Computed values

Calculations on Cl substituting for O (next to 3 Cd and 1 Zn) in CdZnO2 (R3m) (1 in 16) with r²SCAN yield a lattice constant a of 3.378 Å, a lattice constant c of 34.70 Å, a mean distance from the doped site to its 4 nearest neighbours of 2.473 Å and a change in volume per atom of 2.858 %.
With HSE12, we obtain for a 2D form of ordered Hf0.6Zr0.4S0.2Se1.8 (Cm) (1L) an electron affinity of 4.80 eV.
With WC, we obtain for the (100) facet of Ba1 Ga2 Ge2 (I4/mmm) (d_slab = 13.4 Å) (remark: doubtful) a density of states within about 0.2 eV of the Fermi level of 0.389 states/eV per atom.
Calculations on Mn substituting for Fe in cubic perovskite SrFeO3 (Pm-3m) (1 in 8) with HSE (remark: doubtful: the cell isn't fully relaxed) yield a density of states within about 0.4 eV of the Fermi level of 0.077 states/eV per atom, a spin polarisation near the Fermi level of 81.39 %, a net spin moment of the cell of 31 μB and a largest spin moment on one atom of 3.843 μB.
With HSEsol, we obtain for a neutral Cl vacancy (2-fold site) in Cs2AgCl7 (C2/m) (30-atom cell) a theoretical widest gap near the Fermi level of 1.610 eV, a theoretical gap between filled and empty levels of 1.195 eV, a net spin moment of the cell of 1 μB and a largest spin moment on one atom of 0.281 μB.
Calculations on the (100) surface of Rb5H3Cl2 (C2/m) (18.7 Å film) with GGA-PBEsol yield an ionization energy of 2.69 eV.
Calculations on the (10-11) surface of FeRh4Si2 (R-3m) (3.5 Å film) with GGA-PBEsol yield a density of states within about 0.2 eV of the Fermi level of 0.743 states/eV per atom and a largest spin moment on one atom of 3.087 μB.
Calculations on Sn(Bi) (site 2 of 2) in Bi3 Se4 (R-3m) (substituted fraction x = 1/12) with rVV10 yield a density of states within about 0.4 eV of the Fermi level of 0.362 states/eV per atom.